At the DFT-PBE level, K2NaInAs2 (space group Ibam, No. 72) (on the lattice of K2NaGaAs2) (remark: without LO-TO splitting) shows a top zone-centre optical mode of 212 cm-1.

At the CHGNet 0.3.0 (machine-learned potential) level, ordered Si0.5Ge0.5 (space group Cm, No. 8) (+1.6% biaxial strain in the (001) plane, other dimensions held) shows a total energy per atom referenced to zero strain of 3.693 meV atom⁻¹ and an average in-plane stress (tensile positive) of 1.711 GPa.

According to optB88-vdW, ordered Mg0.5Hg0.5I2 (space group P-4m2, No. 115) (remark: without LO-TO splitting) has a top zone-centre optical mode of 309 cm-1.

At the r2SCAN+D3(BJ) level, chalcopyrite MgSiAs2 (space group I-42d) shows a Debye temperature ΘD from the average sound velocity of 347.9 K.

At the PBE+D3 level, gray selenium (Se) (+3% uniaxial strain along [11-20]) shows a calculated band gap Eg of 0.54 eV. In experiments on unstrained Se (gray, helical chains, P3121), the band gap is 1.84 eV.

According to GFN1-xTB (tight binding), ordered Si0.5Sn0.5 (space group Imm2, No. 44) has a lowest zone-centre optic mode frequency (negative when imaginary) of 43.50 cm-1.

According to DFT (LDA), cristobalite-like germanium diselenide (space group I-42d, No. 122) (-0.8% uniaxial strain along [100]) (remark: doubtful: it includes the strain energy of another functional's geometry) has a total energy per atom referenced to zero strain of -1.100 meV atom⁻¹.

At the RPBE level, SnSi5Ge5C (space group Pm) (+2% uniaxial strain along [100]) shows a density of states N(E) averaged over approximately EF ± 0.4 eV of 0.114 states/eV per atom.